Calculated properties

At the r²SCAN level, Ta4Ni12C (space group Cmmm) (no spin) shows a ρ of 11.87 g/cm^3, an atomisation energy per atom of 5.84 eV per atom and a DOS at EF of 0.432 per eV per atom.
According to r²SCAN, the (130) surface plane of Sc₅Ir₂Ga₅ (space group #71) has a r2SCAN energy change on adsorption of H₂ without dissociation of -0.22 eV.